Simulation summary

Within HSE06, the Ga–H complex (Ga_Al–Hᵢ) in wurtzite AlN (P6₃mc) (charge 0, spin 1/2, about Cs symmetry, nucleus: H with 3 Al at 1.97 Å and 3 N at 2.11 to 2.12 Å, part of the defect and with the most spin) (remark: this charge is never the stable one) is found to have a ¹H A-tensor principal component of least magnitude of 1163 MHz, a middle principal ¹H HFC value by magnitude of 1163 MHz and a strongest principal component of the ¹H hyperfine interaction of 1164 MHz. The Sc–H complex (Sc_Hf–Hᵢ) in ZrHfO₄ (Pc) (polar orthorhombic phase, Hf and Zr in alternate (001) planes, charge -1, spin 1/2, about C1 symmetry, nucleus: H with 1 O at 1.00 Å, 1 Sc at 2.36 Å and 1 Hf at 2.42 Å, part of the defect, 2.6 Å from the atom with the most spin) was studied in HSE06 (remark: this charge is never the stable one), where its ¹H A-tensor principal component of least magnitude equals -10.0 MHz, its middle principal ¹H HFC value by magnitude equals -13.8 MHz and its strongest principal component of the ¹H hyperfine interaction equals 39.3 MHz. The C–H complex (C_B–Hᵢ) in BN (F4̄3m) (charge -1, spin 1/2, about Cs symmetry, nucleus: H with 1 C at 1.03 Å, part of the defect, 1.03 Å from the atom with the most spin) was studied in HSE06 (remark: this charge is never the stable one), where its ¹H A-tensor principal component of least magnitude equals -24.7 MHz, its middle principal ¹H HFC value by magnitude equals 28.2 MHz and its strongest principal component of the ¹H hyperfine interaction equals -32.6 MHz. The Hf–H complex (Hf_Al–Hᵢ) in theta-Al₂O₃ (charge -1, spin 1/2, on the Al site with 6 O at a mean 1.93 Å, about Cs symmetry, nucleus: H with 2 Al at 1.77 Å and 1 Hf at 1.96 Å, part of the defect, 1.96 Å from the atom with the most spin) was studied in HSE06, where its ¹H A-tensor principal component of least magnitude equals -8.82 MHz, its middle principal ¹H HFC value by magnitude equals -26.9 MHz and its strongest principal component of the ¹H hyperfine interaction equals -37.7 MHz. The Sn–H complex (Sn_Ga–Hᵢ) in zinc-blende GaAs (charge +1, spin 1/2, about C3v symmetry, nucleus: H with 1 As at 1.56 Å, part of the defect, 4.51 Å from the atom with the most spin) was studied in HSE06 (remark: this charge is never the stable one), where its ¹H A-tensor principal component of least magnitude equals 288 MHz, its middle principal ¹H HFC value by magnitude equals 289 MHz and its strongest principal component of the ¹H hyperfine interaction equals 289 MHz. Within HSE06, the Y–H complex (Y_Ge–Hᵢ) in quartz-type GeO₂ (charge +1, spin 1/2, about C1 symmetry, nucleus: H with 1 O at 0.99 Å, part of the defect, 2.55 Å from the atom with the most spin) (remark: a lower, rearranged state exists) is found to have a ¹H A-tensor principal component of least magnitude of -3.93 MHz, a middle principal ¹H HFC value by magnitude of -4.18 MHz and a strongest principal component of the ¹H hyperfine interaction of 8.38 MHz.